Calculated properties

Calculations on triclinic HfTeSe2S2 (space group P-1) with PET-MAD-S 1.6+D3(BJ) (machine-learned potential) (remark: without LO-TO splitting) yield a highest-frequency Γ mode without LO–TO splitting of 298 cm⁻¹.

Calculations on CaYSeS (space group R3m) (+1.2% shear strain between [0001] and [1-100]) with r2SCAN meta-GGA (remark: without LO-TO splitting) yield a highest-frequency Γ mode without LO–TO splitting of 280 cm⁻¹.